Calculated properties

GaP (space group P63mc), inversion domain boundary of the type IDB* on (10-10), repeated every 30 Å
functional: TASK on r2SCAN geometries
remark: not checked against measurements; a shift away from the gap comes only from the repetition
theoretical bandgap narrowing: 0.038 eV
ΔE$_{VBM}$ (E$_{VBM}$ minus that of the perfect crystal): -0.012 eV
E$_{CBM}$ − E$_{CBM}$(perfect crystal): -0.050 eV